DFT results

baddeleyite-type hafnium dioxide, point defect Cd<sub>Hf</sub>, charge -1, spin 1/2, about C1 symmetry, nucleus: Hf with 7 O at 2.04 to 2.25 Å, 2.13 Å from the atom with the most spin | HSE (remark: this charge is never the stable one; the isotropic part lacks core polarization) | smallest-magnitude principal value of the ¹⁷⁷Hf hyperfine tensor -16.4 MHz | ¹⁷⁷Hf HFC principal value A<sub>ii</sub> (second largest in magnitude) -16.8 MHz | ¹⁷⁷Hf HFC principal value A<sub>ii</sub> (greatest in magnitude) -18.9 MHz